DFT results

Cd1 O4 Pb1 Sr1 [#26]; DFT (r2SCAN); ΔH_f -1.74 eV/atom
Pnma Cr3C(010) on P63mc AlN(10-10); r2SCAN+rVV10 with HSE06 band edges (remark: this method failed a lab check: a barrier's change between two metals on one substrate); n-type SBH 2.47 eV; p-type SBH 3.17 eV
interface of ZnCdSe (Zn fraction 0.0625) with Zn0.125Cd0.8125Mg0.0625S0.5625Se0.4375 grown on Zn0.125Cd0.875Se(001); HSE06+SOC; CBO (Zn0.125Cd0.8125Mg0.0625S0.5625Se0.4375 relative to Zn0.0625Cd0.9375Se) 0.172 eV; VBO (Zn0.0625Cd0.9375Se relative to Zn0.125Cd0.8125Mg0.0625S0.5625Se0.4375) 0.213 eV; calculated bandgap of Zn0.0625Cd0.9375Se 1.41 eV; calculated bandgap of Zn0.125Cd0.8125Mg0.0625S0.5625Se0.4375 1.79 eV
Fm-3m CaF2(111) on Fm-3m MgSe(100); r2SCAN+rVV10 with HSE06 band edges; VBO (CaF2 relative to MgSe) -5.44 eV; CBO (CaF2 relative to MgSe) 1.51 eV